When the (Li<sub>Al</sub> + B<sub>Al</sub>) complex in wurtzite aluminum nitride in P6<sub>3</sub>mc (charge -1, spin 1/2, about C1 symmetry, nucleus: Al with 4 N at 1.88 to 1.93 Å, 4.31 Å from the atom with the most spin) is calculated with hybrid DFT (HSE06) (remark: the isotropic part lacks core polarization), the aluminum-27 A-tensor principal value closest to zero is 6.17 MHz, the intermediate-magnitude principal value of the ²⁷Al hyperfine tensor is 6.26 MHz and the principal ²⁷Al hyperfine coupling of largest magnitude is 14.4 MHz.